Calculated properties

Crystal & Space group & Case & Functional & Resistivity times mean free path, ρλ (in the basal plane) [10⁻¹⁶ Ω m²] & Resistivity times mean free path, ρλ (along c) [10⁻¹⁶ Ω m²] \\
\hline
ZrZn$_{2}$Ga & P4/mmm, #123 & - & r2SCAN meta-GGA & 14.34 & 19.07 \\
CaN$_{2}$ & I4/mmm, #139 & - & r2SCAN+D3(BJ) & 13.55 & 6.404 \\
Sc$_{2}$SiTe & R3m, #160 & cell parameters taken from Sc$_{2}$GeTe & DFT (PBEsol) & 37.27 & 29.64 \\
CdAu2Zn & P4/mmm & - & r2SCAN meta-GGA & 9.029 & 9.047 \\